compound & space group & theory & real permittivity ε′ at 633 nm & imaginary part of the dielectric function at 633 nm \\
\hline
Ra2NiSb2 & C2/m & r2SCAN+rVV10 & 3.0 & 9.3 \\